First-principles data

At the ωB97X-D3(BJ) level, gaseous VCl3(OSiMe3)⁻ (triplet, anion of: trichloro(trimethylsiloxo)vanadium) shows a maximum bond angle θ(Cl-V-O) of 111 deg.